Calculated properties

Q: What does r2SCAN meta-GGA give for the (Ga$_{Si}$ + C$_{i}$) complex in 4H-SiC (4H polytype, charge -1, Cs symmetry, local vibrational mode: the highest of 2, mainly a stretch of C-C)?
A: The Δω$_{harm}$ (¹²C→¹³C at defect C) is -30.0 cm^-1 and the ¹²C→¹³C isotope shift of the harmonic frequency for one C atom 1.34 Å from the defect's C is -29.9 cm^-1.

Task: estimate the r2SCAN meta-GGA result for the (F$_{i}$ + O$_{i}$) complex in diamond cubic Si (charge +1, C1 but nearly Cs symmetry, local vibrational mode: the 3rd highest of 3, mainly a stretch of Si-F).
Answer: Δω$_{harm}$ (²⁸Si→³⁰Si, one Si at 1.61 Å from defect O) -4.9 cm^-1

Q: What does r2SCAN meta-GGA give for the (C$_{Si}$ + Zr$_{Si}$) complex in low quartz (SiO$_2$) (charge 0, C1 symmetry, local vibrational mode: the 2nd highest of 5, mainly a stretch of O-C, in a phonon gap) (remark: its lab check passed, but had no case like this; the structure may be metastable in r2SCAN)?
A: The Δω$_{harm}$ (¹²C→¹³C at defect C) is -16.4 cm^-1.

Q: What does r2SCAN meta-GGA give for the (C$_{O}$ + Si$_{Hf}$) complex in baddeleyite-type HfO$_2$ (charge +2, at a 3-fold site of O, C1 symmetry, local vibrational mode: the 2nd highest of 2) (remark: its lab check passed, but had no case like this; may lie within the host's longitudinal optical band)?
A: The Δω$_{harm}$ (¹²C→¹³C at defect C) is -16.1 cm^-1, the Δω$_{harm}$ (²⁸Si→³⁰Si at defect Si) is -2.3 cm^-1 and the harmonic isotopic shift on replacing ¹⁶O with ¹⁸O at a site 1.43 Å from the defect's C is -14.2 cm^-1.